Computed values

Zn2Co (space group C2/m) was studied in r²SCAN, where its mean distance from the Zn site to its 12 nearest neighbours equals 2.645 Å.